DFT results

With PBEsol, we obtain for the band of the torsion of OH bonded to Si (mixed with the C-C stretch of CH3 bonded to C; one mode per cell) at the reacting site after the step O-HfCl3* + tBuOH → O-HfCl2(OtBu)* + HCl (earlier: HfCl4 binds at O-H and loses Cl as HCl) on α-cristobalite SiO2(101) surface with 4.9 single silanol groups per nm² (lateral cell size 1.6 nm²) (remark: not checked against measurements; the product may have lower forms) an IR intensity per cell with the field normal to the surface of 0.5 km/mol.
Calculations on the band of the O-H stretch of hydrogen-bonded OH bonded to two Hf (one mode per cell) at the reacting site after the step OH* + MeSO3H → O3SMe* + H2O on hydroxylated m-HfO2(-111) (2.3 terminal OH and 2.3 μ-OH per nm²) (lateral cell size 1.3 nm²) with PBEsol (remark: not checked against measurements; the product may have lower forms) yield an IR intensity per cell with the field normal to the surface of 100 km/mol.
With r2SCAN+rVV10, we obtain for the band of the Si-H stretch of SiH bonded to three Si (2 modes per cell) at the reacting site after the step Si-H* + CoCp2 → Si-C5H5* + CoH(C5H5) on Si(100)-(2×1), with one H on each dimer atom (1.2 nm² cell) (remark: not checked against measurements; the product may have lower forms) an IR intensity per cell with the field normal to the surface of 24 km/mol.
With rev-vdW-DF2, we obtain for the band of the rock of CH3 bonded to Si (the higher in wavenumber of 2 such; 2 modes per cell) at the reacting site after the step SiMe2(NMe2)2 → SiMe2(NMe2)* + NMe2* on bare α-Al2O3(0001) (1.4 nm² cell) (remark: not checked against measurements; other bonds also changed, which the equation doesn't show; the product may have lower forms) an IR intensity per cell with the field normal to the surface of 57 km/mol.
Calculations on the band of the symmetric N-H stretch of NH2 bonded to Si (the higher in wavenumber of 2 such; one mode per cell) at the reacting site after the step N-H* + SiMe3(NMe2) → N-SiMe3* + HNMe2 on a-Si3N4 with 4.3 NH2 sites/nm² and 4.3 NH sites/nm² (lateral cell size 1.2 nm²) with rev-vdW-DF2 (remark: not checked against measurements; one small patch, and a learned potential made the glass; the product may have lower forms) yield an IR intensity per cell with the field normal to the surface of 1.4 km/mol.
With r2SCAN+rVV10, we obtain for the band of the Ga-O stretch of O bonded to Ga and Si (mixed with the Si-O stretch of O bonded to Ga and Si; one mode per cell) at the reacting site after the step O-H* + SiH3(NiPr2) → O-SiH3* + HNiPr2 on amorphous InGaZnO4 surface with 6.9 OH groups per nm² (lateral cell size 1.2 nm²) (remark: not checked against measurements; one small patch, and a learned potential made the glass; the product may have lower forms) an IR intensity per cell with the field normal to the surface of 3.6 km/mol.
Calculations on the band of the symmetric C-H stretch of CH3 bonded to Pt (2 modes per cell) at the reacting site after the step Pt(MeCp)Me3 → Pt(MeCp)Me2* + Me* on Ru(0001), with a quarter layer of O in hcp hollows (2×2) (1.0 nm² cell) with rev-vdW-DF2 (remark: not checked against measurements; the product may have lower forms) yield an IR intensity per cell with the field normal to the surface of 9.8 km/mol.